DFT results

According to PBEsol on r2SCAN geometries, vacancy-assisted Bi migration in tungsten monocarbide [P$\bar{6}$m2, #187] (substituting for W, as a complex with a vacant W site) (remark: not checked against measurements) has an impurity–vacancy binding energy (positive if attractive) of 1.46 eV.
At the RPBE on r2SCAN geometries level, the recoil ejection of Br from the surface of initially clean Cu(110) with 1.4 Br atoms added per nm² (outward normal impulse on an outermost bromine atom bound to the surface via 2 copper neighbors, 0.72 nm² simulation cell at 0 K) (remark: the same calculation in r2SCAN missed its lab check on differences between elements' cohesive energies) shows an unrelaxed removal energy of neutral Br (all atoms fixed) of 2.84 eV.
At the r2SCAN meta-GGA level, Bi substituting for Zn ($\mathrm{Bi_{Zn}}$) in Zn$_{3}$MgSe$_{4}$ [P$\bar{4}$3m, #215] (alloy with ordered site occupancies) shows a shortest Bi–Se separation, defect charge 0 of 2.80 angstrom and a distance of the Bi atom from the lattice site, charge 0 of 0.67 angstrom.
According to r2SCAN meta-GGA, Ta on Si's site in Ni3Si [Pm-3m] has a QTAIM atomic charge q(Ta) of 1.35 e, a Ta magnetic moment of 0 μ_B, a defect relaxation volume of 6.7 Å^3 and a minimum Ta-Ni distance of 2.50 angstrom.
According to GGA-PBEsol, magnesium diffusion along the Σ5 (210)[001] symmetric tilt grain boundary in fcc iridium (remark: the same calculation in r2SCAN missed its lab check) has an Arrhenius activation energy for diffusion along [001], including any point-defect formation term of 3.20 eV, an Arrhenius activation energy for diffusion along [1$\bar{2}$0], including any point-defect formation term of 3.41 eV, a change in diffusion activation energy from bulk to boundary (direction of lowest activation energy) of -1.39 eV and a minimum Q$_{gb}$ plus segregation energy, relative to lattice diffusion of -1.98 eV.
According to PBE0-D3(BJ)//ωB97X-D3(BJ), the post-reaction complex of the ligand exchange PtHF$_{5}$ + AlH$_{3}$ → PtH$_{2}$F$_{4}$ + AlH$_{2}$F in the gas phase (triplet state) (remark: not checked against measurements; a species has a lower, rearranged form; strong spin-orbit coupling is left out) has a relative enthalpy ΔH at 298 K (isolated reactants taken as zero) of -822.7 kJ mol⁻¹.
According to r2SCAN+rVV10 with HSE06 band edges, W substituting for Ge ($\mathrm{W_{Ge}}$) in Ge$_{4}$SeS$_{3}$ [P$\bar{1}$, #2] (chemically ordered alloy, 2i site, 3 S neighbors, mean bond length 2.44 Å) (remark: spin-orbit coupling matters here, and is left out; less sure for a partly filled d or f shell) has a transition level ε(0/+) measured from the VBM of 0.66 eV, a transition level ε(0/+) measured down from the CBM of 0.96 eV, a transition level ε(−/0) measured from the VBM of 0.93 eV, a transition level ε(−/0) measured down from the CBM of 0.69 eV, a transition level ε(2−/−) measured from the VBM of 1.18 eV and a transition level ε(2−/−) measured down from the CBM of 0.44 eV.
According to ωB97M-V/SMD//B3LYP-D4 with no outer waters, the aqueous conversion of [AsO(C2H3O2)2(OH)2]⁻ (trigonal bipyramidal, singlet, ligand bound by 2 carboxyl O) to [AsO2(C2H3O2)2]⁻ (tetrahedral, singlet, ligand bound by 2 carboxyl O) (balanced by liquid water; ligand, in any protonation state: acetate) (remark: not checked against measurements) has a standard Gibbs energy difference (products − reactants) at 25 °C of 10.2 kJ mol⁻¹.